Simulation summary

According to r²SCAN + spin-orbit coupling, electrons in RbAlO2 (space group Fd-3m) has a Seebeck coefficient at 600 K (doping 1e+18 per cm³) of -464 μV/K, a Seebeck coefficient at 600 K (doping 1e+19 per cm³) of -270 μV/K and a Seebeck coefficient at 600 K (doping 1e+20 per cm³) of -104 μV/K.
According to r²SCAN + spin-orbit coupling, free carriers (electrons) in ordered Sn0.25Ge0.25Si0.5 (space group I-42d, tetragonal) (remark: The undoped crystal's own electrons and holes change the coefficient by 10 μV/K or more up to 10¹⁹ per cm³ at 900 K, and the second set's often at heavier doping and lower temperature too. Those values hang on the gap, and on giving electrons and holes the same relaxation time. r2SCAN usually makes a gap too narrow. HSE06 gives these bands a gap of 0.97 eV) has a Seebeck coefficient at 600 K (doping 1e+18 per cm³) of -584 μV/K, a Seebeck coefficient at 600 K (doping 1e+19 per cm³) of -393 μV/K, a Seebeck coefficient at 600 K (doping 1e+20 per cm³) of -218 μV/K and a Seebeck coefficient at 600 K (doping 1e+21 per cm³) of -97 μV/K.